{"compound": "a 4-layer stack of InSe in AbbA CaaC AbbA BaaB stacking", "system": "sites lettered from the bottom, anions in capitals", "method": "optB86b-vdW", "remark": "not checked against measurements", "spacing between the facing atomic planes of layers 1 and 2 (from the bottom) [Å]": 3.009, "spacing between the facing atomic planes of layers 2 and 3 (from the bottom) [Å]": 3.003, "spacing between the facing atomic planes of layers 3 and 4 (from the bottom) [Å]": 3.073}
{"compound": "a 4-layer stack of BN in Ab Bc Cb Ba stacking", "system": "sites lettered from the bottom, anions in capitals", "method": "optB86b-vdW", "remark": "not checked against measurements", "spacing between the facing atomic planes of layers 1 and 2 (from the bottom) [Å]": 3.259, "spacing between the facing atomic planes of layers 2 and 3 (from the bottom) [Å]": 3.264, "spacing between the facing atomic planes of layers 3 and 4 (from the bottom) [Å]": 3.255}
{"compound": "3-layer H-MoTe2 with AbA BaB AbA stacking", "system": "sites lettered from the bottom, anions in capitals", "method": "r2SCAN+rVV10", "spacing between the facing atomic planes of layers 1 and 2 (from the bottom) [Å]": 3.528, "spacing between the facing atomic planes of layers 2 and 3 (from the bottom) [Å]": 3.528}
{"compound": "5-layer stack of WS2 in AbA BcB AbA BcB CbC stacking", "system": "sites lettered from the bottom, anions in capitals", "method": "r2SCAN+rVV10", "spacing between the facing atomic planes of layers 1 and 2 (from the bottom) [Å]": 3.129, "spacing between the facing atomic planes of layers 2 and 3 (from the bottom) [Å]": 3.120, "spacing between the facing atomic planes of layers 3 and 4 (from the bottom) [Å]": 3.119, "spacing between the facing atomic planes of layers 4 and 5 (from the bottom) [Å]": 3.136}
{"compound": "5-layer stack of WSe2 in AbA BaB AcA CaC AcA stacking", "system": "sites lettered from the bottom, anions in capitals", "method": "r2SCAN+rVV10", "spacing between the facing atomic planes of layers 1 and 2 (from the bottom) [Å]": 3.268, "spacing between the facing atomic planes of layers 2 and 3 (from the bottom) [Å]": 3.275, "spacing between the facing atomic planes of layers 3 and 4 (from the bottom) [Å]": 3.261, "spacing between the facing atomic planes of layers 4 and 5 (from the bottom) [Å]": 3.268}
{"compound": "AbA/BaB/AbA/BaB-stacked 4-layer MoSe2", "system": "sites lettered from the bottom, anions in capitals", "method": "rev-vdW-DF2", "remark": "not checked against measurements", "spacing between the facing atomic planes of layers 1 and 2 (from the bottom) [Å]": 3.163, "spacing between the facing atomic planes of layers 2 and 3 (from the bottom) [Å]": 3.165, "spacing between the facing atomic planes of layers 3 and 4 (from the bottom) [Å]": 3.163}
{"compound": "WSe2/MoSe2/WSe2 trilayer with AbA BcB CaC stacking (bottom to top)", "system": "sites lettered from the bottom, anions in capitals, strained to a common lattice", "method": "optB86b-vdW", "remark": "not checked against measurements", "spacing between the facing atomic planes of layers 1 and 2 (from the bottom) [Å]": 3.179, "spacing between the facing atomic planes of layers 2 and 3 (from the bottom) [Å]": 3.186}
{"compound": "5-layer stack of MoS2 in AbA BcB CaC AcA BaB stacking", "system": "sites lettered from the bottom, anions in capitals", "method": "optB86b-vdW", "remark": "not checked against measurements", "spacing between the facing atomic planes of layers 1 and 2 (from the bottom) [Å]": 3.037, "spacing between the facing atomic planes of layers 2 and 3 (from the bottom) [Å]": 3.036, "spacing between the facing atomic planes of layers 3 and 4 (from the bottom) [Å]": 3.058, "spacing between the facing atomic planes of layers 4 and 5 (from the bottom) [Å]": 3.037}
{"compound": "stack of MoS2, MoS2 and WS2 (bottom to top) in AbA BcB AbA stacking", "system": "sites lettered from the bottom, anions in capitals, strained to a common lattice", "method": "optB86b-vdW", "remark": "not checked against measurements", "spacing between the facing atomic planes of layers 1 and 2 (from the bottom) [Å]": 3.036, "spacing between the facing atomic planes of layers 2 and 3 (from the bottom) [Å]": 3.051}